Simulation summary

DFT-PBEsol run on HfZrCN (space group P3m1) finished: DOS near E_F (about ±0.4 eV) = 0.233 states/eV per atom, arithmetic mean of the Voigt and Reuss shear moduli = 185.2 GPa, isotropic Young's modulus in the Voigt–Reuss–Hill (VRH) scheme = 447.6 GPa, c11 = 496.6 GPa, c12 = 129.3 GPa, c13 = 145.1 GPa
DFT-r2SCAN run on PdNi₂InSb (space group P3m1), (11-20) face, 6.3 Å film finished: E_surf = 1.11 J m⁻²
SOGGA run on ordered ZrCuSi₀.₇₅Ge₀.₂₅As (space group I-42m) finished: mixing energy relative to ZrCuGeAs and ZrCuSiAs in the P4/nmm structure = 1.270 meV per atom
rVV10 run on CrSCl (space group Pmmn), neutral sulfur-on-chlorine antisite defect, 24-atom cell finished: total spin moment m_s of the cell = 23 μ_B, max. atomic spin moment m_s = 2.804 μ_B
DFT-r2SCAN run on Y₃Pd₂Ga (space group P4/mmm) finished: DOS near E_F (about ±0.4 eV) = 0.557 states/eV per atom
DFT-HSE06 run on NiAs-type MgTe (space group P63/mmc), (11-20) surface, 12.5 Å film finished: E_vac − E_VBM = 6.21 eV
DFT-r2SCAN run on La₃CoGa₃Sn₂ (space group P-62m) finished: DOS near E_F (about ±0.2 eV) = 0.453 states/eV per atom
r2SCAN+D3(BJ)-ATM run on ordered Sr₀.₇₅Ca₀.₂₅S (space group P4/mmm), (110) face, 8.8 Å film finished: E_surf = 0.55 J m⁻²
r2SCAN+SOC run on Y₃Au₂Zn (space group P4/mmm), (110) face, 5.0 Å film finished: vacuum work function = 3.35 eV
EAM (force field) run on Ta₅Mo₂ (space group R-3m) finished: cell volume per atom = 17.3 Å³ per atom
MACE-MPA-0 (machine-learned potential) run on BaInP (space group P4/nmm), neutral Ba vacancy, 24-atom cell, from the pure elements finished: energy of formation = 4.57 eV
rVV10 run on ordered PtS₀.₅Se₁.₅ (space group Pm), 2D sheet, 1 layer finished: computed direct gap E_g,dir = 1.313 eV